AuZn5 (space group P-62m) / r2SCAN / lattice constant a: 4.787 angstrom / unit-cell edge length c: 4.386 angstrom / ρ$_{calc}$: 9.996 g/cm³ / average nearest-neighbor distance: 2.706 angstrom / minimum first-shell coordination distance d$_{min}$ of Zn: 2.701 angstrom / distance from zinc to the furthest atom in its first coordination sphere: 2.832 angstrom
Mg$_{3}$CdTe$_{4}$ (space group P$\bar{4}$3m), under uniaxial strain of -1% in the [111] direction / r2SCAN / lowest q = 0 optical phonon frequency ν$_{opt}$ (minus sign if imaginary): 45.55 cm⁻¹ / average lattice thermal conductivity at room temperature: 7.359 W/m·K / basal-plane (⊥ c) lattice thermal conductivity at room temperature: 7.390 W/m·K / lattice thermal conductivity in the c direction at room temperature: 7.297 W/m·K / Tr(κ$_{L}$)/3 at room temperature with zero isotopic mass variance: 7.575 W/m·K
Sc$_{5}$InN$_{6}$ (space group Pmmm) / PBEsol / bulk modulus B: 207 GPa
ZrAgZn$_{4}$ (space group F$\bar{4}$3m) / vdW-DF3-opt2 / mean density of states in a window of roughly ±0.2 eV centred on E$_{F}$: 0.658 states/eV per atom
ZrNb$_{3}$C$_{4}$ (space group Pm$\bar{3}$m) / HSE06 / E$_{f}$: -0.76 eV/atom
MgZnPb2Br8 (space group C2/m), -4.5% uniaxial strain along [010] / r2SCAN+D3(BJ) / strain energy per atom: 8.145 meV/atom / tension-positive uniaxial stress: -1.984 GPa
NaGaSe2 (space group I-42d) / AM05+SOC / calculated E$_{gap}$: 1.82 eV
Y$_{2}$AgAu$_{3}$In$_{2}$ (space group P$\bar{4}$m2) / HSE06 / E$_{f}$: -0.69 eV/atom
Mg$_{2}$HgZnTe$_{4}$ (space group R3m) / PET-MAD-S 1.6 (machine-learned potential) / G$_{Hill}$: 14.24 GPa / Hill-averaged Young's modulus: 38.02 GPa / elastic stiffness coefficient c$_{11}$: 61.19 GPa / elastic stiffness coefficient c$_{12}$: 28.47 GPa / elastic stiffness coefficient c$_{13}$: 24.15 GPa / elastic stiffness coefficient c$_{33}$: 70.31 GPa
Ba2CrNbO6 (space group Fm-3m) / HISS (remark: not the ground state) / CBM effective mass: 0.60 m_e
Ag$_{2}$InAlTe$_{2}$Se$_{2}$ (space group P1) / r2SCAN / calculated direct band gap: 1.006 eV
Y$_{3}$Fe$_{2}$Mg (space group P4/mmm) / PET-OMat-S (machine-learned potential) / E$_{f}$: 0.07 eV/atom